Calculated properties

At the r2SCAN level, Ga2PAs (space group Pmn2_1) ((001)-plane biaxial strain: -1%) shows a calculated smallest direct gap of 1.636 eV. Experimentally, GaP0.5As0.5 (alloy, F-43m) has a smallest direct gap of 2.04 eV (polycrystal, 1e+17 carriers per cm³, 300 K, electroreflectance). According to PBE, SnSi3O8 (space group R3m) has a calculated smallest direct gap of 3.180 eV. At the PBEsol level, CdMgAsCl (space group R3m) (at 1 GPa) shows a calculated band gap of 0.00 eV. At the GW (G0W0 from PBE) level, LiO4I (space group I4_1/a) shows a calculated band gap of 4.77 eV. At the SevenNet-0+D3(BJ) (machine-learned potential) level, Hf2Zr3O10 (space group R-3m) shows a volume of 11.0 Å³/atom. At the WC level, WRu (space group P4/mmm) shows a volume of 14.6 Å³/atom. According to PET-MAD-S 1.6 (machine-learned potential), MoSi (space group P2_13) has a formation energy of -0.37 eV/atom. At the revPBE+D3(BJ) level, Cd4Hg2SeS5 (space group P3m1) (+4.5% equibiaxial strain in (11-20), other strain components zero) (remark: doubtful: it includes the strain energy of another functional's geometry) shows an energy relative to the unstrained cell of 29.38 meV/atom. At the rVV10 level, SnGeO2 (space group P4/nmm) shows a lattice constant a of 3.778 Å, a lattice constant c of 9.431 Å, a density of 5.511 g/cm³, a mean distance to the nearest neighbour of 2.188 Å, a shortest distance from Sn to its first shell of neighbours of 2.241 Å and a longest distance from Sn to its first shell of neighbours of 2.241 Å. At the SCAN level, RuCoNi (space group P2_1/m) ((100)-plane biaxial strain: +1.5%) shows a net magnetic moment of 0.87 μB/atom. According to WC, K4ZnP2 (space group R-3m) has a calculated band gap of 0.90 eV. According to SevenNet-0 (machine-learned potential), TaMoC2 (space group P4/mmm) has an elastic constant C44 of 45.42 GPa, a Poisson's ratio (Hill average) of 0.397, a longitudinal speed of sound in a polycrystal of 5.826 km/s, a transverse speed of sound in a polycrystal of 2.405 km/s and an elastic Debye temperature of 365.2 K. According to LDA, ScTi6Mo (space group P-6m2) has a formation energy of 0.09 eV/atom. According to PBE0@PBE, CdZnS2 (space group Cm) has a calculated band gap of 3.23 eV. At the PBEsol level, MgScB4 (space group Pmmm) shows a formation energy of -0.52 eV/atom. According to PBE+rVV10L, K2NaAsCl6 (space group Fm-3m) (under 1 GPa) has a calculated band gap of 3.08 eV.